Crystal, Symmetry, Functional, Remark, Average electron effective mass [m₀]
Sb4Se4Br3Cl, Cm, r²SCAN+D3(BJ), -, 0.35
Rb3Ag3Sb2, R-3m, PBEsol, -, 0.30
Ca2GaSbO6, I4/m, r²SCAN+D3(BJ), -, 0.35
Al2SeSI2, P-1, rVV10, doubtful: it relaxed to a cell whose proportions differ from the given one's by over 8%, 0.48
Cu2HgGeS3Te, Cm, r²SCAN+D3(BJ), doubtful: the gap is so narrow that the bands may be inverted, 0.07
Ba4CaS5, R-3m, PBEsol, -, 0.43
Mg2CdZn2Te5, I-4m2, LDA, -, 0.11
BaScSiF, P4/nmm, PBEsol, -, 2.32
LiMg2AlSe4, I-4, r2SCAN, -, 0.23
RbKZn2P2, P-3m1, TASK, -, 0.50
HfZrSnS6, R3, HSE06+D3(BJ), -, 0.53
KLi4NBr2, R-3m, HSE06, -, 0.39
NaAgLiRhH6, F-43m, r2SCAN, -, 0.86
MgCu2SiSe4, I-42m, HSE06, -, 0.17
NaGaGeSe4, I-4, PBEsol, -, 0.30
CaMgSe2, R-3m, LDA, -, 0.40
MgMn2O8, P-3m1, r²SCAN+D3(BJ), doubtful, 3.09
Cs2LiIrCl6, Fm-3m, HSE12s, -, 0.74
Sc4Cu4O4SSe3, P4mm, PBEsol, -, 1.70
defect chalcopyrite cadmium thioaluminate, I-4, LDA, -, 0.27
Mg3CdZn2S6, P3m1, PBEsol, -, 0.21
Ca2MgSe3, Immm, rev-vdW-DF2, doubtful, 0.41
K2SrSnS4, I-42m, r²SCAN+D3(BJ), -, 0.44
LiCu2AsS4, I-42m, r²SCAN+SOC, doubtful, 0.89
Ca2MoO5, C2, PBEsol, -, 3.07
K4ICl7, P1, PBEsol+D3, doubtful, 1.00
Cd2Pb2S3Te, R3m, PBEsol, doubtful, 0.27
GaAlBP3, Imm2, PBEsol, -, 0.34
La2YScO6, P-6m2, r²SCAN+D3(BJ), -, 0.56
La4Se5S, Pm, TPSS, -, 0.51
Rb2ZrI6, Fm-3m, r2SCAN, doubtful, 1.17
NaLi2Sb, R3m, PBEsol, -, 0.14